- CsOs2O6 in Fd-3m, no. 227, (001)-plane biaxial strain: +1.5%: r2SCAN meta-GGA calculated band gap 0.00 eV; vs experiment: unstrained CsOs2O6 (β-pyrochlore, Fd-3m): band gap = 0 eV (a metal, no gap)
- NaLiBr2 in P4/mmm, no. 123: PET-MAD-S 1.6 (machine-learned potential) atomic volume 23.7 A^3/atom
- W3Mo2N5 in Cm, no. 8, (100)-plane biaxial strain: -0.5%: r2SCAN meta-GGA calculated band gap 0.00 eV
- VNbO4 in I-4m2, no. 119, in the ferromagnetic phase: MS2 net magnetic moment μ 0.33 μ_B/atom
- cubic CdSe in F-43m, no. 216, (001)-plane biaxial strain: +1%: PBEsol0 calculated band gap 1.78 eV; vs experiment: unstrained CdSe (zincblende, F-43m): band gap = 1.7 eV (300 K)
- CoPt2Ni in P3m1, no. 156, (0001)-plane biaxial strain: +3%: DFT (PBEsol) ε⊥ (normal to the (0001) plane) -2.686 %
- TiSnS2Se2 in P2/m, no. 10, (100)-plane biaxial strain: -2%: optB88-vdW calculated band gap 0.00 eV
- Y2ZrO5 in Cmcm, no. 63: MACE-MPA-0 (machine-learned potential) incompressibility 138 GPa